Cu$_3$ZnScTe$_4$ in P$\bar{4}$3m by r2SCAN -> density 5.88 g/cm³, energy above competing phases 101 meV/atom, cohesive energy 3.38 eV/atom
La$_6$MoO$_{12}$ in R$\bar{3}$ by AMSET without the carriers' screening of phonons (r²SCAN's bands fitted to HSE06's, with spin-orbit coupling) -> share of polar phonons in the pure crystal's scattering of electrons at 900 K 57 %, ratio of the best axis's peak power factor with electrons at 900 K by AMSET to the worst axis's at that doping 1.3, peak power factor with electrons at 900 K by AMSET along the best axis 0.3 μW/(cm K²), conductivity with 10¹⁹ electrons per cm³ at 900 K by AMSET 0.00 S/cm, mobility with 10¹⁹ electrons per cm³ at 900 K by AMSET 0.0 cm²/(V s)